First-principles data

crystal, symmetry, case, method, remark, result
4H-silicon carbide, -, "Ir atom occupying a Si lattice site (Ir_Si), on the hexagonal site of Si, net spin 0 μB at charge +1 and 1 μB at charge 0", DD-r2SCAN, "such barriers missed their lab check, and real ones can be far lower", Marcus capture barrier (electron capture at charge +1) 1.35 eV; classical capture barrier from the configuration-coordinate curves (hole capture at charge 0) 2.45 eV; Marcus capture barrier (hole capture at charge 0) 2.06 eV
beta-silicon nitride, "P63/m, hexagonal", "Si interstitial (Si_i), net spin 0 μB at charge 0 and 1 μB at charge -1", r²SCAN, "the spin is unsure; a lower electronic state was found; one vibration describes it poorly; such barriers missed their lab check, and real ones can be far lower", Marcus capture barrier (electron capture at charge 0) 0.02 eV; Marcus capture barrier (hole capture at charge -1) 0.75 eV
InGaZnO4, P2/m, "Re on Ga's site, with its cations ordered, net spin 1 μB at charge +3 and 2 μB at charge +2", r²SCAN, "such barriers missed their lab check, and real ones can be far lower", Marcus capture barrier (electron capture at charge +3) 0.07 eV; classical capture barrier from the configuration-coordinate curves (hole capture at charge +2) 0.05 eV; Marcus capture barrier (hole capture at charge +2) 0.05 eV
monoclinic HfO2, P21/c, "S on O's site, on the O site with 3 Hf neighbours at a mean 2.08 Å, net spin 0 μB at charge +6 and 1 μB at charge +5, in a metastable form at charge +6", r²SCAN, "it has rearranged away from the named sites; the same atoms are lower as another defect; one charge is never the lowest (negative U); an unsure charge correction; other motions may carry the capture; one vibration describes it poorly; from an extrapolated curve; such barriers missed their lab check, and real ones can be far lower", Marcus capture barrier (electron capture at charge +6) 0.67 eV
beta-gallium oxide, -, "C interstitial defect (C_i), net spin 0 μB at charge +2 and 1 μB at charge +1", r²SCAN, "one charge is never the lowest (negative U); the host also self-traps holes; from an extrapolated curve; such barriers missed their lab check, and real ones can be far lower", Marcus capture barrier (hole capture at charge +1) 0.43 eV
wurtzite gallium nitride, "P63mc, hexagonal", "vacancy–H defect pair (V_Ga–H_i), net spin 2 μB at charge 0 and 1 μB at charge -1", HISS, "the spin is unsure; such barriers missed their lab check, and real ones can be far lower", Marcus capture barrier (electron capture at charge 0) 0.85 eV; Marcus capture barrier (hole capture at charge -1) 0.35 eV
monoclinic zirconia, -, "Li atom occupying a Zr lattice site (Li_Zr), net spin 0 μB at charge -1 and 1 μB at charge -2", HISS, "one charge is never the lowest (negative U); one vibration describes it poorly; the host also self-traps holes; from an extrapolated curve; such barriers missed their lab check, and real ones can be far lower", Marcus capture barrier (hole capture at charge -2) 0.15 eV
diamond cubic silicon, "Fd-3m, cubic", "Ag on a lattice site (Ag_Si), net spin 2 μB at charge +1 and 1 μB at charge 0", HISS, "the spin is unsure; such barriers missed their lab check, and real ones can be far lower", Marcus capture barrier (electron capture at charge +1) 1.95 eV; Marcus capture barrier (hole capture at charge 0) 0.17 eV